Simulation summary

| formula | symmetry | system | theory | remark | result |
|---|---|---|---|---|---|
| tungsten | Im3̄m | constant hydrostatic P = −2 GPa, tension ∥ [100], other σij relaxed, σ and ε referenced to the state under P alone | r²SCAN | - | true stress σ at a tensile strain of 1% 4.42 GPa; true stress σ at a tensile strain of 2.5% 10.4 GPa; true stress σ at a tensile strain of 5% 18.7 GPa; true stress σ at a tensile strain of 7.5% 25.2 GPa; true stress σ at a tensile strain of 10% 29.4 GPa; true stress σ at a tensile strain of 12.5% 30.8 GPa |
| iridium | Fm3̄m | constant hydrostatic P = −2 GPa, tension ∥ [100], other σij relaxed, σ and ε referenced to the state under P alone | RPBE | past the first instability in r2SCAN | true stress σ at a tensile strain of 12.5% 38.2 GPa; true stress σ at a tensile strain of 15% 41.0 GPa; true stress σ at a tensile strain of 17.5% 42.7 GPa; true stress σ at a tensile strain of 20% 43.6 GPa; true stress σ at a tensile strain of 22.5% 43.8 GPa; true stress σ at a tensile strain of 25% 43.7 GPa |
| germanium | Fd3̄m | under [100] uniaxial tensile stress | RPBE | - | true stress σ at a tensile strain of 30% 12.7 GPa |
| indium | I4/mmm | body-centred tetragonal structure, in tension along [110], other stresses relaxed | RPBE | in r2SCAN the structure is unstable, or nearly so, even before it's strained | true stress σ at a tensile strain of 15% 1.39 GPa; true stress σ at a tensile strain of 17.5% 1.76 GPa; true stress σ at a tensile strain of 20% 2.10 GPa; true stress σ at a tensile strain of 20.3% 2.12 GPa |
| molybdenum | Im3̄m | uniaxial tension along [111] superimposed on a constant hydrostatic pressure of 8 GPa, other stress components relaxed, stress and strain relative to the hydrostatic state | PBEsol | - | true stress σ at a tensile strain of 15% 28.6 GPa; true stress σ at a tensile strain of 17.5% 31.5 GPa; true stress σ at a tensile strain of 20% 33.9 GPa; true stress σ at a tensile strain of 22.5% 35.4 GPa; true stress σ at a tensile strain of 25% 34.5 GPa |
| indium phosphide | F4̄3m | under [111] uniaxial tensile stress | r²SCAN | - | true stress σ at a tensile strain of 1% 1.13 GPa; true stress σ at a tensile strain of 2.5% 2.79 GPa; true stress σ at a tensile strain of 5% 5.43 GPa; true stress σ at a tensile strain of 7.5% 7.89 GPa; true stress σ at a tensile strain of 10% 9.97 GPa; true stress σ at a tensile strain of 12.5% 11.6 GPa |
| alumina | R3̄c | corundum structure, uniaxial tension along [0001], all other stress components relaxed | RPBE | past the first instability in r2SCAN | true stress σ at a tensile strain of 15% 50.6 GPa; true stress σ at a tensile strain of 17.5% 53.2 GPa; true stress σ at a tensile strain of 18.8% 53.0 GPa; true stress σ at a tensile strain of 20% 49.9 GPa |
| molybdenum disulfide | P6₃/mmc | 2H structure, tensile strain applied along [21̄1̄0], other strain components free to relax | optB88-vdW | the structure may change to another form before the highest stress | true stress σ at a tensile strain of 14.7% 15.2 GPa; true stress σ at a tensile strain of 15% 15.4 GPa; true stress σ at a tensile strain of 16.2% 15.7 GPa; true stress σ at a tensile strain of 17.5% 16.1 GPa; true stress σ at a tensile strain of 20% 16.6 GPa; true stress σ at a tensile strain of 22.5% 16.6 GPa |
| boron arsenide | F4̄3m | under [100] uniaxial tensile stress | PBEsol | - | true stress σ at a tensile strain of 1% 2.50 GPa; true stress σ at a tensile strain of 2.5% 6.26 GPa; true stress σ at a tensile strain of 5% 12.5 GPa; true stress σ at a tensile strain of 7.5% 18.6 GPa; true stress σ at a tensile strain of 10% 24.4 GPa; true stress σ at a tensile strain of 12.5% 29.9 GPa |
| titanium nitride | Fm3̄m | under [110] uniaxial tensile stress | PBEsol | - | true stress σ at a tensile strain of 1% 4.65 GPa; true stress σ at a tensile strain of 2.5% 11.1 GPa; true stress σ at a tensile strain of 5% 20.8 GPa; true stress σ at a tensile strain of 7.5% 29.1 GPa; true stress σ at a tensile strain of 10% 36.1 GPa; true stress σ at a tensile strain of 12.5% 42.0 GPa |
| aluminum | Fm3̄m | under [111] uniaxial tensile stress | r²SCAN | - | true stress σ at a tensile strain of 15% 11.1 GPa |
| carbon | P6₃/mmc | graphite-type structure, uniaxial tension along [0001], all other stress components relaxed | r2SCAN+rVV10 | - | true stress σ at a tensile strain of 1% 0.39 GPa; true stress σ at a tensile strain of 2.5% 0.88 GPa; true stress σ at a tensile strain of 5% 1.49 GPa; true stress σ at a tensile strain of 7.5% 1.92 GPa; true stress σ at a tensile strain of 10% 2.16 GPa; true stress σ at a tensile strain of 12.5% 2.28 GPa |